Simulation summary

gas-phase reaction In(NEtMe) → In(NHMe) + C2H4 by ωB97M-V//PBE0-D3(BJ) (remark: not checked against measurements) → reaction enthalpy at 298 K 82.7 kJ/mol, Gibbs energy of reaction at 298 K and 1 bar 34 kJ/mol, Gibbs energy of reaction at 500 K and 1 bar 0.0 kJ/mol, Gibbs energy of reaction at 700 K and 1 bar -34 kJ/mol